{"compound": "HfZrPtS6", "system": "2D sheet", "method": "PW91", "remark": "doubtful: the cell and its end members may not have kept one structure", "mixing enthalpy ΔH_mix with respect to HfPt2S6 and HfZr2S6 in the same 2D structure [meV atom⁻¹]": 36.57}